Calculated properties

## gas-phase dissociation MoEtCl⁺ → MoEt + Cl⁺
ωB97M-V//ωB97X-D3(BJ) results
remark: not checked against measurements
dissociation energy at 0 K: 9.85 eV

## bixbyite In2O3 in Ia-3, Ga on In's site next to N on O's site, charge -1, on the In site with 6 O at 2.18 Å
r²SCAN results
remark: such values missed their lab check, which had only other elements
initial-state In 3d binding-energy shift from the perfect crystal (mean over 2 atoms 2.6 Å from the defect's centre): -0.57 eV
initial-state In 3d binding-energy shift from the perfect crystal (one atom 2.8 Å from the defect's centre): -0.55 eV
initial-state In 3d binding-energy shift from the perfect crystal (one atom 3.4 Å from the defect's centre): -0.35 eV
initial-state In 3d binding-energy shift from the perfect crystal (one atom 3.5 Å from the defect's centre): -0.33 eV

## tetragonal HfO₂:Lu,Nb (P42/nmc, 12.5% Lu and 12.5% Nb relative to all cations), 0 GPa, Hf₂₄Lu₄Nb₄O₆₄ quasirandom supercell, single configuration
r2SCAN+rVV10 results
effective coordination number of O: 3.1
mean bond length of O: 2.120 Å

## gas-phase dissociation InMe(tBu)⁻ → In(tBu)⁻ + CH3
ωB97M-V//ωB97X-D3(BJ) results
remark: not checked against measurements
dissociation energy at 0 K: 2.29 eV

## wurtzite gallium nitride, As-on-N substitution, orientation-averaged, 1E20 defects/cm3, defect charge +1 e, 1 unpaired e⁻, free-carrier scattering not included
PBEsol (partly with r2SCAN force constants) + T-matrix and Boltzmann transport results
remark: the same calculation in r2SCAN missed its lab check on dopants that give free carriers; leaves out scattering by the defect's spin or reorientation; rough, as its electronic state depends on the k-points; sensitive to a small gap between the defect's levels
lattice thermal conductivity at 300 K (with only the defect's mass change): 161 W/(m K)

## amorphous InGaZnO4 of low density (5.24 g/cm³), In atom (bonded to 5 O; 3.79 Å from the defect) at an O vacancy (charge 0; the missing O was bonded to 2 Ga and 1 Zn; nearest metals Zn at 1.5 Å, Ga at 1.5 Å, Ga at 2.6 Å, In at 3.3 Å and In at 3.8 Å)
HSE06 on r2SCAN geometries results
remark: such values missed their lab check, which had only other elements; a learned potential made the glass; includes a lasting rearrangement of the glass
quadrupole coupling C_Q of ¹¹⁵In: 257 MHz

## C at the Σ5 (210)/[001] symmetric tilt GB in body-centred cubic Mo, solute concentration at the boundary of 1 atom/0.89 nm²
r²SCAN results
remark: only its sign was checked against measurements
Rice-Wang change in the work of separation per solute atom (negative if embrittling) (solute left where the cleavage finds it): 0.10 eV
change in the work of separation per area (solute left where the cleavage finds it): 0.02 J/m²

## amorphous Ga-Zn oxide (Ga:Zn = 1:2), O vacancy (charge +1; the missing O was bonded to 4 Zn; nearest metals Zn at 1.8 Å, Zn at 2.4 Å, Zn at 2.5 Å, Zn at 2.5 Å and Ga at 3.2 Å)
HSE results
remark: not checked against measurements; a learned potential made the glass
energy relative to the mean of the two neighbouring charge states (positive if this form is never stable): 0.33 eV

## antipolar Pbca-HfO₂ with 18.8% of the host cations replaced by indium and 4.69% of the oxygen sites left vacant to compensate, 0 GPa, Hf₂₆In₆O₆₁ quasirandom supercell, single configuration
r²SCAN results
remark: not checked against measurements
theoretical band gap (counting any defect levels): 3.49 eV

## scandium and niobium co-doped ZrO₂, monoclinic P21/c polymorph, 6.25% and 6.25% of cation sites respectively, 0 GPa, Zr₂₈Sc₂Nb₂O₆₄ quasirandom supercell, single configuration
LDA results
remark: not checked against measurements
energy relative to the polar Pca21 phase: -40.4 meV per formula unit

## S-substitutional Cl in freestanding ML 1T-ZrS₂
r2SCAN+rVV10 with spin–orbit coupling results
remark: a shallow level, mostly set by the cell's size; depends on the cell's size; such values missed their lab check
transition level above valence band (+1/0): 1.29 eV
transition level below conduction band (+1/0): 0.20 eV
transition level relative to the vacuum level (+1/0): -5.47 eV

## the aqueous cleavage of the Al-O bond of [Al(OH)3-OSi(OH)3]⁻ (a cluster model of a silicate of Al) by H3PO4, 3 further explicit waters, etchant at 1 mol/L, a path on which the metal first binds the new group
ωB97M-V/SMD//B3LYP-D4 results
remark: this method missed its lab check; includes the metal's uptake of water; the metal may hold too few waters; forms with a further bridge, which can be much lower, were left out
Gibbs energy of the product complex relative to the separated reactants (25 °C): -15.8 kJ/mol

## Si-Ge oxidation reaction of SiH₂(OH)-Ge(GeH₃)₃ (a molecular model of SiGe) with aqueous peroxyacetic acid, stepwise oxidation mechanism, 3 additional explicit waters, etchant concentration 1 mol/L
LC-ωPBE-D3(BJ)/SMD//B3LYP-D4 results
remark: this method missed its lab check; the change with temperature is unreliable; ωB97M-V's barriers for Ge and SiGe are far above those from measured etch rates
log10 of the Eyring rate per bond in s⁻¹ (80 °C, 1 mol/L of etchant): -2.6

## a-SiO₂ (4.1 OH/nm²), MoOCl4 adsorbed on a full inhibitor layer of bis(dimethylamino)dimethylsilane (bound by SiMe2(NMe2)2 + H* → SiC4H12N* + C2H7N; 2.1 per nm²), less one molecule per cell,, 1.45 nm² surface unit cell
r2SCAN+rVV10 results
remark: not checked against measurements; one patch of a glass that a learned potential made; the adsorbed precursor is ionized, so this holds only at about one per cell; the reference layer relaxed to a lower form; the slab has a lower form
molecular adsorption energy (negative if bound): -0.78 eV

## Ca5Pd6Ge6 in Im-3m, r2SCAN structure
GGA-PBEsol results
ballistic conductance per area (across the (001) plane): 0.358 ×10¹⁵ S/m²
ballistic conductance per area (across the (110) plane): 0.367 ×10¹⁵ S/m²
ballistic conductance per area (across the (111) plane): 0.336 ×10¹⁵ S/m²

## the aqueous reaction H2O + SiF(OH)2(OSiF3) → SiF3(OH) + SiF(OH)3, undissociated molecules at 1 mol/L in pure water, no explicit solvent
ωB97M-V/C-PCM//B3LYP-D4 results
remark: checked against only a few measurements
Gibbs energy of reaction at 25 °C: -3.3 kJ/mol

## the gas-phase dissociative electron attachment e⁻ + ZrCpMe → ZrMe + Cp⁻
PBE0-D3(BJ)//ωB97X-D3(BJ) results
remark: not checked against measurements; a ground state's spin is unsure
thermochemical threshold energy at 0 K: 2.89 eV

## the reaction CHNH2* → CNH2* + H* on Si-terminated C49-TiSi2(021) (axes a < c < b)
rev-vdW-DF2 results
C-H distance in the transition state (breaking bond): 1.58 Å
magnitude of the transition state's imaginary frequency (rigid slab): 1051 cm-1
net Bader charge on the adsorbate in the transition state: -1.29 e
zero-point correction to the forward barrier: -0.17 eV

## gas-phase reaction MnBr(CO)5 → MnBr(CO)4 + CO
a collision-limit estimate on PBE0-D3(BJ) results
remark: not checked against measurements
log10 of an upper bound on the high-pressure rate constant in s⁻¹ (200 °C): 4.8
log10 of an upper bound on the high-pressure rate constant in s⁻¹ (300 °C): 7.2
log10 of an upper bound on the high-pressure rate constant in s⁻¹ (400 °C): 8.9

## a-In-Zn-O (cation ratio In:Zn = 1:2), Zn atom (bonded to 4 O at 1.97 to 2.04 Å) (the lower in coupling of 2 such), quenched, defect-free, sample ID 2
HSE06 on r2SCAN geometries results
remark: such values missed their lab check; a learned potential made the glass
quadrupole coupling C_Q of ⁶⁷Zn: -10.9 MHz

## NCCN on the (0001) surface of ruthenium
rev-vdW-DF2 results
remark: this method missed its lab check
formation energy (against NH3(g), CH4(g) and H2(g)): 4.54 eV

## 2H-tungsten disulfide in P6₃/mmc, Mn-on-W substitution
r2SCAN+rVV10 with HSE06 band edges results
remark: less sure for a partly filled d or f shell; a charge may not be stable; this method missed its lab check
transition level above valence band (-1/-2): 1.44 eV
transition level below conduction band (-1/-2): 0.14 eV

## gaseous GaH(AsH3)⁺, doublet, cation of: (arsine)hydridogallium
ωB97X-D3(BJ) results
zero-point energy: 0.824 eV
lowest harmonic wavenumber: 40 cm-1
highest harmonic wavenumber: 2386 cm-1

## gaseous Mo(PF3)4, name: tetrakis(trifluorophosphine)molybdenum
PBE0-D3(BJ)//ωB97X-D3(BJ) results
remark: not checked against measurements
vertical ionization energy: 8.89 eV
adiabatic ionization energy: 8.19 eV
vertical electron affinity: 1.90 eV
adiabatic electron affinity: 2.32 eV
anion vertical detachment energy: 2.80 eV

## hexagonal La2O3 in P-3m1, Rh on La's site
r²SCAN results
remark: this charge state isn't settled
distance from the Rh atom to its nearest neighbour, O (charge +6): 1.91 Å
displacement of the Rh atom from the lattice site (charge +6): 0.56 Å

## missing O atom near the interface of amorphous Al₂O₃ with amorphous InGaZnO₄, a-InGaZnO₄ side, 1.5 Å from interface 1, local coordination 1 Ga + 2 In
r²SCAN results
remark: one site in one model; one charge is only metastable; the glass itself may hold the carrier; the carrier is trapped on other atoms nearby; the same calculation in HSE06 missed its lab check
transition level above valence band of amorphous InGaZnO4 (+1/0): 1.66 eV

## a-InGaZnO (In:Ga:Zn = 1:4:1) with one O atom replaced by F, O site, first coordination shell in the undefected structure: 2 Ga (1.82, 1.83 Å) + 1 Zn (2.02 Å)
HSE results
remark: a learned potential made the glass; not checked against measurements; one site in one model; the ion has left its site, so it's more like an interstitial near a neutral vacancy
transition level below conduction band (+1/-1): -0.18 eV

## Σ35 (513)[11-2] symmetric tilt grain boundary in rock-salt TaC
PBEsol with spin–orbit coupling + Landauer transport results
remark: the same calculation in r2SCAN missed its lab check on pure metals' clean boundaries
specific resistance: 1.14 fΩ m²
mean electron reflection probability: 55.0 %
Landauer conductance per area: 0.4835 ×10¹⁵ S/m²

## wurtzite ZnO with 50% Be on the cation sublattice, stress-free, one Zn₂₄Be₂₄O₄₈ SQS, homogeneous ferroelectric reversal along the path through the layered-hexagonal nonpolar reference
r2SCAN+rVV10 results
volume per cation site (at the transition state): 18.92 Å³
c/a ratio (at the transition state): 1.582
theoretical band gap (at the transition state): 2.94 eV

## gaseous SiCl3(Me-amd), name: trichloro(N,N'-dimethylacetamidinato)silane
ωB97X-D3(BJ) results
zero-point energy: 3.793 eV

## hydrogenated amorphous carbon (a-C:H) with 36% H (modelled as C96H54), reaction C=C + H2O → C(OH)-CH of one molecule with one C=C bond, at one 1.34 Å bond picked as typical, with the attacked C bonded to 1 H and 2 C, and the double bond's other C to 1 H and 2 C at angles of 119° and 121° to the bond, at the transition state
r2SCAN+rVV10 results
remark: the glass is a bond-switching model
Bader charge of the attacked C: 0.05 e
Bader charge of the double bond's other C: -0.13 e
Bader charge of the molecule's O: -1.10 e
Bader charge of the transferred H: 0.32 e

## NF₃ adsorption on fluorinated monoclinic HfO₂(001), bridging F coverage 7.6 nm⁻², coverage 0.95 per nm², reacted: split into NO (with O from the surface, unbound) and 3 × F (on Hf), 3 F-N bonds opened
r2SCAN+rVV10 results
remark: not checked against measurements; one of several forms of this termination; the surface is metastable, as it has a lower form; other products may be lower
reactive adsorption energy from the gas (negative if exothermic): -4.93 eV